First-principles data

r2SCAN on HSE06 geometries gives the (Sc<sub>Hf</sub> + Si<sub>Hf</sub>) complex in ferroelectric orthorhombic HfO<sub>2</sub> (charge -2, spin 1/2, about C1 symmetry, nucleus: Sc with 7 O at 2.13 to 2.35 Å, part of the defect, 3.25 Å from the atom with the most spin) (remark: the electron may be partly the host's own) a Voronoi atomic spin population ρ of 0.009 electrons.

PBEsol on HSE06 geometries gives Y on Ge's site in diamond-cubic Ge [Fd-3m] (at the measured lattice, charge 0, spin 1/2, about C3v symmetry, nucleus: Ge with 3 Ge at 2.41 to 2.61 Å and 1 Y at 2.69 Å, 3.51 Å from the atom with the most spin, mean of 3 alike) (remark: this charge is never the stable one; probably depends on the cell's size; sensitive to the k-mesh) a Voronoi atomic spin population ρ of 0.042 electrons.

DD-PBE0 on HSE06 geometries gives the (Cl<sub>C</sub> + Ti<sub>Si</sub>) complex in 4H-SiC (4H polytype, charge 0, spin 1/2, on the quasi-cubic site of C and the quasi-cubic site of Si, about Cs symmetry, nucleus: Ti with 4 C at 1.96 to 2.39 Å, 1 Cl at 2.41 Å and 1 Si at 2.64 Å, part of the defect and with the most spin) (remark: the ground state is unsure) a Voronoi atomic spin population ρ of 0.718 electrons.

DFT-HSE06 gives the (Hf<sub>Al</sub> + Hf<sub>Al</sub>) complex in alpha-Al<sub>2</sub>O<sub>3</sub> (charge +1, spin 1/2, about D3 symmetry, nucleus: Hf with 6 O at 2.01 to 2.15 Å, part of the defect and with the most spin, mean of 2 alike) a Voronoi atomic spin population ρ of 0.337 electrons, a spin-up minus spin-down s occupation in the atom's PAW sphere of 0.003 electrons, a p-orbital spin population in the atom's PAW sphere of 0.002 electrons and a d-projected spin magnetization within the atom's PAW sphere of 0.320 electrons.

DD-PBE0 on HSE06 geometries predicts that a Rh<sub>i</sub> center in β-Si<sub>3</sub>N<sub>4</sub> (charge 0, spin 1/2, about C1 symmetry, nucleus: Si with 4 N at 1.73 to 1.75 Å, 3.18 Å from the atom with the most spin) has a Voronoi atomic spin population ρ of 0.000 electrons.

PBEsol on HSE06 geometries predicts that a Ca<sub>Ga</sub> center in α-GaN (charge +1, spin 1, about Cs symmetry, nucleus: Ga with 4 N at 1.93 to 1.95 Å, 4.68 Å from the atom with the most spin, mean of 2 alike) has a Voronoi atomic spin population ρ of 0.003 electrons.

PBEsol on HSE06 geometries predicts that a Tc<sub>Zr</sub> center in monoclinic ZrO<sub>2</sub> (charge -1, spin 1, about C1 symmetry, nucleus: Tc with 6 O at 2.00 to 2.22 Å, part of the defect and with the most spin) has a Voronoi atomic spin population ρ of 1.624 electrons.

DFT-HSE06 predicts that B on Si's site next to interstitial Ni in diamond cubic Si [Fd-3m] (charge 0, spin 1/2, about Cs symmetry, nucleus: Si with 1 B at 2.17 Å, 3 Si at 2.38 to 2.42 Å and 1 Ni at 2.54 Å, 2.54 Å from the atom with the most spin) has a Voronoi atomic spin population ρ of 0.007 electrons, a spin-up minus spin-down s occupation in the atom's PAW sphere of 0.002 electrons, a p-orbital spin population in the atom's PAW sphere of 0.001 electrons and a d-projected spin magnetization within the atom's PAW sphere of 0.002 electrons.

DD-PBE0 on HSE06 geometries predicts that Ta on Hf's site next to interstitial O in HfZrO4 [Pc] (polar orthorhombic phase, Hf and Zr in alternate (001) planes, charge -2, spin 1/2, about C1 symmetry, nucleus: Hf with 8 O at 2.10 to 2.59 Å, 3.32 Å from the atom with the most spin) has a Voronoi atomic spin population ρ of 0.025 electrons.

DD-PBE0 on HSE06 geometries gives an Ag<sub>Si</sub> center in zinc-blende SiGe (an ordered alloy, charge 0, spin 1/2, about Cs symmetry, nucleus: Ag with 4 Ge at 2.47 to 2.54 Å, part of the defect, 2.53 Å from the atom with the most spin) (remark: not the lowest state that a search found; not HSE06's ground state; may be spin-contaminated; sensitive to the k-mesh) a Voronoi atomic spin population ρ of 0.129 electrons.

r2SCAN on HSE06 geometries gives Si on Hf's site next to Si on Hf's site in HfSiO4 [I41/amd] (charge +2, spin 1, about C1 symmetry, nucleus: Hf with 8 O at 2.08 to 2.33 Å, 4.01 Å from the atom with the most spin) a Voronoi atomic spin population ρ of -0.011 electrons.

PBEsol on HSE06 geometries gives the (Hf<sub>Si</sub> + Sn<sub>Si</sub>) complex in alpha-quartz SiO<sub>2</sub> [P3<sub>2</sub>21, trigonal] (charge -1, spin 1/2, about C1 symmetry, nucleus: Si with 4 O at 1.59 to 1.64 Å, 3.03 Å from the atom with the most spin) (remark: a lower, rearranged state exists) a Voronoi atomic spin population ρ of 0.005 electrons.

PBEsol on HSE06 geometries gives F on O's site next to N on O's site in rutile SnO2 [P42/mnm] (charge +1, spin 1/2, about C2v symmetry, nucleus: F with 3 Sn at 2.16 to 2.24 Å, part of the defect, 2.66 Å from the atom with the most spin) a Voronoi atomic spin population ρ of -0.002 electrons.

DFT-HSE06 predicts that the (Hf<sub>Ge</sub> + Si<sub>Ge</sub>) complex in α-quartz GeO<sub>2</sub> (charge +1, spin 1/2, about C1 symmetry, nucleus: Si with 4 O at 1.59 to 1.69 Å, part of the defect, 1.69 Å from the atom with the most spin) (remark: HSE06, which gave the structure, may spread the hole too far) has a Voronoi atomic spin population ρ of -0.017 electrons, a spin-up minus spin-down s occupation in the atom's PAW sphere of -0.004 electrons, a p-orbital spin population in the atom's PAW sphere of -0.011 electrons and a d-projected spin magnetization within the atom's PAW sphere of -0.005 electrons.

r2SCAN on HSE06 geometries predicts that the (Zn<sub>Ga</sub> + V<sub>As</sub>) complex in cubic GaAs (charge +1, spin 1/2, about Cs symmetry, nucleus: Ga with 4 As at 2.45 to 2.47 Å, 4.04 Å from the atom with the most spin) (remark: this charge is never the stable one) has a Voronoi atomic spin population ρ of 0.018 electrons.

DFT-HSE06 gives a Fe<sub>In</sub> center in zinc-blende InP (charge -1, spin 2, about D2d symmetry, nucleus: In with 4 P at 2.56 Å, 8.34 Å from the atom with the most spin, mean of 4 alike) a Voronoi atomic spin population ρ of 0.001 electrons and a p-orbital spin population in the atom's PAW sphere of 0.001 electrons.

DFT-HSE06 predicts that the (N<sub>P</sub> + S<sub>P</sub>) complex in zinc-blende GaP [F-43m, cubic] (charge 0, spin 1/2, about Cs symmetry, nucleus: Ga with 1 N at 2.03 Å and 3 P at 2.39 to 2.42 Å, 3.28 Å from the atom with the most spin, mean of 2 alike) (remark: this charge is never the stable one) has a Voronoi atomic spin population ρ of 0.037 electrons, a spin-up minus spin-down s occupation in the atom's PAW sphere of 0.006 electrons, a p-orbital spin population in the atom's PAW sphere of 0.011 electrons and a d-projected spin magnetization within the atom's PAW sphere of 0.003 electrons.

PBEsol on HSE06 geometries predicts that the (Zr<sub>Al</sub> + V<sub>Al</sub>) complex in wurtzite AlN [P6<sub>3</sub>mc, hexagonal] (charge -1, spin 1/2, about C1 symmetry, nucleus: Al with 4 N at 1.87 to 1.90 Å, 1.87 Å from the atom with the most spin) has a Voronoi atomic spin population ρ of 0.001 electrons.

DFT-HSE06 predicts that the (Zr<sub>La</sub> + H<sub>i</sub>) complex in A-La<sub>2</sub>O<sub>3</sub> (charge +1, spin 1/2, about C1 symmetry, nucleus: La with 7 O at 2.33 to 2.87 Å and 1 H at 2.69 Å, 2.69 Å from the atom with the most spin) (remark: this charge is never the stable one) has a Voronoi atomic spin population ρ of 0.031 electrons, a spin-up minus spin-down s occupation in the atom's PAW sphere of 0.001 electrons, a p-orbital spin population in the atom's PAW sphere of 0.003 electrons, a d-projected spin magnetization within the atom's PAW sphere of 0.014 electrons and a f-projected spin magnetization within the atom's PAW sphere of 0.005 electrons.